Computed values

[LDA] tetragonal HfO4Zr (space group P4/mmm): average electron effective mass = 0.81 mₑ